First-principles data

With RPBE//rev-vdW-DF2, we obtain for the reaction Mo(CH2CHCH2)Cp(CO)2* → Mo(CH2CHCH2)(CO)2* + (Cp)* on Mo(110) (remark: this method puts whole depositions too far uphill) a reaction energy (each species adsorbed separately) of -0.42 eV.

With rev-vdW-DF2, we obtain for the surface reaction CH3NC(CH3)NC* + O* ⟶ CH2NC(CH3)NC* + OH* on the Ru(0001) slab (remark: not checked against measurements) a reaction energy (each species adsorbed separately) of 0.37 eV.

With HSE06-D3(BJ)//r2SCAN+rVV10, we obtain for the reaction OH* + triazole → C2H2N3* + H2O (triazole = 1,2,4-triazole) on a-SiO2 (4.1 OH/nm²) (1.45 nm² cell) (remark: not checked against measurements; one patch of a glass that a learned potential made; the slab has a lower form) a reaction energy (from the separated reactants to the adsorbed products) of -0.31 eV, a reaction energy (from the separated reactants to the separated products) of 0.43 eV, a reaction energy (from the separated reactants to the separated products, with the surface annealed) of 0.24 eV and a desorption energy of the gaseous product of 0.73 eV.